First-principles data

Ag2Cu3Al2 (C2/m) was studied in PBEsol, where its near-Fermi-level density of states (DOS, window half-width ≈ 0.2 eV) equals 0.265 states/eV per atom, its isotropic shear modulus μ (Hill approximation) equals 37.56 GPa, its Hill-averaged Young's modulus equals 103.0 GPa, its Poisson's ratio (Voigt–Reuss–Hill average) equals 0.371, its polycrystalline longitudinal sound velocity equals 4.804 km/s and its isotropic aggregate V_S equals 2.174 km/s. Within WC, MgZrIrCo (F-43m) is found to have a near-Fermi-level density of states (DOS, window half-width ≈ 0.2 eV) of 0.355 states/eV per atom and a mean Fermi velocity ⟨v_F⟩ of 3.325 10⁵ m/s. Lu₂PdAg (P4/mmm) ([110] axis strained uniaxially by +0.5%) was studied in PBEsol (remark: doubtful), where its near-Fermi-level density of states (DOS, window half-width ≈ 0.2 eV) equals 0.561 states/eV per atom and its mean Fermi velocity ⟨v_F⟩ equals 6.630 10⁵ m/s. Within r2SCAN-L, Li₂IrSb (F-43m) is found to have a near-Fermi-level density of states (DOS, window half-width ≈ 0.2 eV) of 0.468 states/eV per atom and a mean Fermi velocity ⟨v_F⟩ of 6.698 10⁵ m/s. ZnPt2In (Pmm2) (-0.5% biaxial strain in the (010) plane) was studied in rMS-RPBEl, where its near-Fermi-level density of states (DOS, window half-width ≈ 0.2 eV) equals 0.263 states/eV per atom, its mean Fermi velocity ⟨v_F⟩ equals 10.74 10⁵ m/s, its strain energy equals 0.583 meV/atom and its direction-averaged in-plane stress σ_ip (positive for tension) equals -1.281 GPa. Within vdW-DF-C09, Pt₂AuHg₃ (P4/mmm) (at a pressure of 3 GPa) is found to have a near-Fermi-level density of states (DOS, window half-width ≈ 0.2 eV) of 0.304 states/eV per atom. Measurements on unstrained MnSi (B20, P213) find an ordered moment of 0.4 μB (for Mn, approximate, helical ordered state). B20 MnSi (P2₁3) ((001) biaxial strain, ε = +1.5%) was studied in r2SCAN, where its near-Fermi-level density of states (DOS, window half-width ≈ 0.2 eV) equals 0.285 states/eV per atom, its spin polarization near the Fermi level equals -52.38 %, its maximum site-projected spin moment equals 2.291 Bohr magnetons, its strain energy equals 6.267 meV/atom and its direction-averaged in-plane stress σ_ip (positive for tension) equals 5.505 GPa. CdAl3N (Pm-3m) was studied in PBEsol+SOC (remark: doubtful), where its near-Fermi-level density of states (DOS, window half-width ≈ 0.2 eV) equals 0.590 states/eV per atom. Within LDA, HfSnS₂Se₂ (Cm) is found to have a near-Fermi-level density of states (DOS, window half-width ≈ 0.2 eV) of 0.218 states/eV per atom. SrZn₂Ge₂ (C2/m) was studied in rVV10, where its near-Fermi-level density of states (DOS, window half-width ≈ 0.2 eV) equals 0.164 states/eV per atom. Within SCAN+rVV10, Sc₂SeTe (R-3m) is found to have a near-Fermi-level density of states (DOS, window half-width ≈ 0.2 eV) of 0.551 states/eV per atom and a mean Fermi velocity ⟨v_F⟩ of 3.330 10⁵ m/s. WZnAl₂ (I-4m2) (at a pressure of 5 GPa) was studied in r2SCAN, where its near-Fermi-level density of states (DOS, window half-width ≈ 0.2 eV) equals 0.119 states/eV per atom. AgCu₂Al (P4/mmm) was studied in r2SCAN, where its near-Fermi-level density of states (DOS, window half-width ≈ 0.2 eV) equals 0.258 states/eV per atom and its mean Fermi velocity ⟨v_F⟩ equals 11.26 10⁵ m/s. 4H-Ag was studied in r2SCAN-L, where its near-Fermi-level density of states (DOS, window half-width ≈ 0.2 eV) equals 0.280 states/eV per atom and its mean Fermi velocity ⟨v_F⟩ equals 13.68 10⁵ m/s. Mn₂OsSn (F-43m) (lattice fixed to that of Mn₂FeSn) was studied in SCAN, where its near-Fermi-level density of states (DOS, window half-width ≈ 0.2 eV) equals 0.554 states/eV per atom, its mean Fermi velocity ⟨v_F⟩ equals 3.173 10⁵ m/s, its spin polarization near the Fermi level equals -29.92 % and its maximum site-projected spin moment equals 3.867 Bohr magnetons. Within r2SCAN+rVV10, TiCuB (P-3m1) (lattice fixed to that of TiAuB) is found to have a near-Fermi-level density of states (DOS, window half-width ≈ 0.2 eV) of 0.568 states/eV per atom. Within BLYP, Ta₂Co (I4/mcm) is found to have a near-Fermi-level density of states (DOS, window half-width ≈ 0.2 eV) of 0.909 states/eV per atom. WIr5Al4 (P4/mmm) was studied in HSE06, where its near-Fermi-level density of states (DOS, window half-width ≈ 0.2 eV) equals 0.105 states/eV per atom. Within PBEsol, CdZnGe₂Bi₄ (I-4) ((001) biaxial strain, ε = -3%) is found to have a near-Fermi-level density of states (DOS, window half-width ≈ 0.2 eV) of 0.136 states/eV per atom, a strain energy of 8.776 meV/atom and a direction-averaged in-plane stress σ_ip (positive for tension) of -1.458 GPa. Within PBEsol+SOC, MnNiIrSn (Pmmm) is found to have a near-Fermi-level density of states (DOS, window half-width ≈ 0.2 eV) of 0.530 states/eV per atom, a maximum site-projected spin moment of 3.428 Bohr magnetons and a largest magnitude of the atomic orbital moment μ_L of 0.055 Bohr magnetons. HgAl₂PbBr₄ (C2/m) was studied in optB86b-vdW, where its near-Fermi-level density of states (DOS, window half-width ≈ 0.2 eV) equals 0.156 states/eV per atom. Within PBEsol, Ni₂AlGa (P4/mmm) (lattice fixed to that of Pd₂AlGa) is found to have a near-Fermi-level density of states (DOS, window half-width ≈ 0.2 eV) of 0.514 states/eV per atom, a mean Fermi velocity ⟨v_F⟩ of 6.009 10⁵ m/s and a maximum site-projected spin moment of 0.000 Bohr magnetons. Within HSE06, LuB₂C₂ (I4/mcm) is found to have a near-Fermi-level density of states (DOS, window half-width ≈ 0.2 eV) of 0.132 states/eV per atom. MnFe2Ni3 (P4/mmm) was studied in MS1, where its near-Fermi-level density of states (DOS, window half-width ≈ 0.2 eV) equals 0.671 states/eV per atom, its spin polarization near the Fermi level equals -60.54 % and its maximum site-projected spin moment equals 3.683 Bohr magnetons. Within r2SCAN+SOC, Mo₃Cu (P2/m) is found to have a near-Fermi-level density of states (DOS, window half-width ≈ 0.2 eV) of 0.710 states/eV per atom and a mean Fermi velocity ⟨v_F⟩ of 4.088 10⁵ m/s. Within r2SCAN, TiGa (Amm2) is found to have a near-Fermi-level density of states (DOS, window half-width ≈ 0.2 eV) of 0.854 states/eV per atom and an E − E(P4/mmm) of 78.06 meV/atom. NiPd₃In₂ (P-3m1) (lattice fixed to that of NiCu₃In₂) was studied in PBEsol, where its near-Fermi-level density of states (DOS, window half-width ≈ 0.2 eV) equals 0.368 states/eV per atom. Within SG4, ScAgCuIn (F-43m) ((001) biaxial strain, ε = -1%) is found to have a near-Fermi-level density of states (DOS, window half-width ≈ 0.2 eV) of 0.376 states/eV per atom, a mean Fermi velocity ⟨v_F⟩ of 5.914 10⁵ m/s, a strain energy of 1.066 meV/atom and a direction-averaged in-plane stress σ_ip (positive for tension) of -0.822 GPa. LuPd₂Si₂ (I4/mmm) was studied in HSE06, where its near-Fermi-level density of states (DOS, window half-width ≈ 0.2 eV) equals 0.383 states/eV per atom. Eu₂Cu₂SiGe (P-6m2) (lattice fixed to that of Ca₂Cu₂SiGe) was studied in r2SCAN (remark: doubtful: it relaxed to a cell whose proportions differ from the given one's by over 8%), where its near-Fermi-level density of states (DOS, window half-width ≈ 0.2 eV) equals 1.784 states/eV per atom, its spin polarization near the Fermi level equals 76.75 % and its maximum site-projected spin moment equals 6.713 Bohr magnetons. Within HSE06, IrPtCuAl (Pmmm) is found to have a near-Fermi-level density of states (DOS, window half-width ≈ 0.2 eV) of 0.284 states/eV per atom, a mean Fermi velocity ⟨v_F⟩ of 6.028 10⁵ m/s, an isotropic shear modulus μ (Hill approximation) of 87.20 GPa, a Hill-averaged Young's modulus of 232.2 GPa, a Poisson's ratio (Voigt–Reuss–Hill average) of 0.332 and a polycrystalline longitudinal sound velocity of 4.833 km/s. Within LDA, PtCuS₂ (Pmna) is found to have a near-Fermi-level density of states (DOS, window half-width ≈ 0.2 eV) of 0.311 states/eV per atom.